Simulation summary

r2SCAN+U+rVV10 run on Co1 F1 H2 O2 (P212121, no. 19) finished: calculated E_gap = 2.1 eV
r²SCAN run on FeNiBe2 (I4/mmm) finished: calculated E_gap = 0.0 eV